DFT results

disodium dichromate [#2], (011) surface plane, half a plane of O termination above O, Cr, half a plane of O and Na2CrO3; r2SCAN meta-GGA; out-of-plane displacement of outer oxygen atoms (positive away from the slab centre): -0.04 Å
zinc(II) oxide, gallium dopant on a zinc site (GaZn); DD-RSH-CAM (remark: further charges may be stable); charge-state transition level (+/0) referenced to the VBM: 3.89 eV; charge-state transition level (+/0) under the CBM: 0.03 eV [experimental value: ZnO (P63mc): defect level below the conduction band 0.05 eV (for Ga, donor, Zn site, approximate); ZnO (wurtzite, P63mc): defect level below the conduction band 54.6 meV (for Ga, 4.2 K, shallow donor, Zn site)]
4H-carborundum, chlorine–carbon complex (Cl_{C}–C_{i}); HSE06 hybrid DFT (remark: Cl_C–C_i(+1) has rearranged away from the named sites); association energy (Fermi energy at the valence band edge, positive means attraction): -2.34 eV; association energy (Fermi energy at mid-gap, positive means attraction): 3.35 eV
Ag2CdGeTe3Se [Cm], Cd vacancy, in the growth that favours it most; r²SCAN+rVV10 with HSE06 band edges; E_form at the VBM (q = +2): 2.10 eV; E_form at the VBM (q = 0): 1.30 eV; E_form at the VBM (q = -1): 1.43 eV; E_form at the VBM (q = -2): 1.60 eV